Calculations on MgZnO₂ [#156] (under uniaxial strain of +4.5% in the [0001] direction, other dimensions fixed) with DFT (PBEsol) yield an energy relative to the unstrained cell of 12.70 meV/atom and a uniaxial stress, positive in tension of 7.988 GPa.

Calculations on alpha-quartz silicon dioxide ((0001) in-plane biaxial strain of +2.4%) with DFT (PBE) yield an energy relative to the unstrained cell of 3.742 meV/atom and a mean in-plane stress, positive in tension of 1.816 GPa.